Simulation summary

GaSe (P-6m2), Fe substituting for Ga (site 2 of 2), 1 in 16; DFT (LDA) (remark: doubtful: it includes the strain energy of another functional's geometry); substitution energy 2.16 eV
ordered HgS0.5Te0.25Se0.25 (P-4m2), Se_{Te} (q = 0) center, 32-atom supercell, referenced to the pure elements; PET-MAD-S 1.6 (machine-learned potential); defect formation energy -0.18 eV
filled skutterudite Ru4LaP12, Ir_{Ru} center, 1 in every 8 substituted; vdW-DF-C09 (remark: doubtful: it includes the strain energy of another functional's geometry); substitution energy -0.84 eV
LuTaS2Se2 (Pm); r²SCAN+rVV10; atomic volume 23.7 Å³/atom
RuCoAl2 (P4/mmm); PET-MAD-S 1.6 (machine-learned potential); Debye temperature from elastic constants 614.2 K
Sb2SSeTe (R3m), free-standing 2D crystal, 1 layer thick; PBE+D3(BJ) (remark: doubtful); IP 5.43 eV
CsCl-type FeCo, (110) face, thickness t = 16.1 Å; DFT-PBE; theoretical electronic band gap 0.00 eV [experiment: bulk FeCo (phase not stated): band gap = 0 eV (metallic, no gap)]
SnTiSr2O6 (P4/mmm); DFT-PBE; unit cell dimension a 5.687 Å; c lattice constant 4.042 Å; volumetric mass density 5.562 g cm⁻³; average nearest-neighbor distance ⟨d_NN⟩ 2.155 Å; average distance d_avg from Sn to the 6 nearest atoms 2.048 Å
PbZnNP (P3m1), (11-20) face, thickness t = 5.7 Å; rVV10 (remark: doubtful: it includes the strain energy of another functional's geometry); surface energy σ 0.79 J m⁻²
spinel ZnGa2O4 (Fd-3m), N substituting for O, 12.5% N; DFT (r2SCAN); total spin magnetic moment of the cell 1 μ_B; maximum spin magnetic moment on a single atom 0.455 μ_B
Cr2AgRb2KO8 (P-3m1); PBE+U (remark: doubtful); conduction-band effective mass 5.13 mₑ
WGeSi (I4mm), (100) face, thickness t = 8.1 Å; DFT (r2SCAN); average nearest-neighbor distance ⟨d_NN⟩ 2.579 Å; film thickness (nucleus to nucleus) 6.701 Å; shortest interatomic distance 2.504 Å
NiCuAl2 (P2/m); DFT-PBEsol; unit cell dimension a 4.276 Å; b-axis length 2.720 Å; c lattice constant 4.671 Å
TaW2N3 (P-62c), (10-10) surface, 13.0 Å film; DFT-PBEsol (remark: doubtful: it includes the strain energy of another functional's geometry); surface energy σ 2.51 J m⁻²
NbZr2C2N (P-3m1); DFT (LDA); density of states within about 0.4 eV of the Fermi energy 0.266 states/eV per atom
Li2CaSiO4 (I-42m), (100) surface, 12.6 Å film; DFT (LDA) (remark: doubtful: the cell may not be fully relaxed); theoretical minimum vertical band gap 3.754 eV
NiCo4Fe5 (P4/mmm), (110) face, thickness t = 5.9 Å; DFT-PBEsol; average nearest-neighbor distance ⟨d_NN⟩ 2.377 Å; film thickness (nucleus to nucleus) 4.075 Å; shortest interatomic distance 2.321 Å
AgAuPt2 (C2/m); PET-OMAD-S (machine-learned potential); bulk modulus K 199 GPa
PdZnAl4 (I222), neutral Pd vacancy, under -1.2% of biaxial strain in the (100) plane, 24-atom cell; PW91; density of states within about 0.4 eV of the Fermi energy 0.358 states/eV per atom
hcp Hf; DFT-PBE; density of states within about 0.2 eV of the Fermi energy 0.794 states/eV per atom; average Fermi velocity 3.986 10⁵ m/s
SnSSe (P3m1); PBE+D3(BJ); unit cell dimension a 3.754 Å; c lattice constant 17.71 Å
CdPbS2 (Pmn21), (100) face, thickness t = 5.8 Å; DFT-PBEsol; IP 5.01 eV
chalcopyrite GaCuSe2 (I-42d), (110) face, thickness t = 8.0 Å; DFT (LDA); IP 5.28 eV
AlCuCaSb2 (P3m1), (11-20) face, thickness t = 4.4 Å; DFT-PBEsol; electron affinity χ 3.36 eV